First-principles data

In2Sn2O5 (space group P2_1/m)
functional: r2SCAN+rVV10
mass per unit volume: 6.37 g/cm^3
decomposition energy (negative if stable): 130 meV/atom
energy of cohesion: 4.52 eV per atom

La2ZnNiS6 (space group Pc)
functional: r2SCAN+rVV10
formation energy: -1.52 eV per atom

Ca3YAlSb4 (space group Pnma), spin-paired calculation
functional: DFT-r2SCAN
volume per atom: 30.1 Å3/atom

Mn3Ir (space group I4/mmm)
functional: DFT-r2SCAN
bulk modulus K: 133 GPa

Mn2IF3 (space group C2)
functional: r2SCAN+U
volume per atom: 31.1 Å3/atom

Nb3V2N6 (space group P6_3/mcm), double counting: following, bands: pbesol, kelvin: 600
functional: PBEsol+DMFT at 600 K
smaller of the magnetic-ion shares of the valence and conduction band edge states in DMFT, taken as 0 when no gap exists or a wide band sets it: 0.00 %

TaCo6Ga (space group Fm-3m), double counting: fixed, bands: pbesol, kelvin: 600
functional: PBEsol+DMFT at 600 K with a fixed double counting
smaller of the magnetic-ion shares of the valence and conduction band edge states in DMFT, taken as 0 when no gap exists or a wide band sets it: 0.00 %

Ca3CTe (space group I4/mmm)
functional: DFT-r2SCAN
theoretical band gap Eg: 0.00 eV

Zr2Nb2Mn6ZnGa (space group P-3m1), double counting: fixed, bands: r2scan, kelvin: 600
functional: r2SCAN+DMFT at 600 K with a fixed double counting
smaller of the magnetic-ion shares of the valence and conduction band edge states in DMFT, taken as 0 when no gap exists or a wide band sets it: 0.00 %

ZnBe4Te5 (space group P2_1)
functional: r2SCAN+rVV10
volume per atom: 23.4 Å3/atom

CrAu7Bi (space group R3m)
functional: DFT-r2SCAN
formation energy: -0.01 eV per atom

Ba2CuSe3 (space group P4/nmm)
functional: DFT-r2SCAN
mass per unit volume: 5.86 g/cm^3
decomposition energy (negative if stable): 188 meV/atom
energy of cohesion: 4.07 eV per atom
DOS at the Fermi level: 0.11 per eV per atom